First-principles data

We ran HSE06 hybrid DFT on monoclinic CdTe₃Zn₂ (Cc) ((001) biaxial strain, ε = -1.5%) and found that its calculated smallest direct gap is 1.986 eV.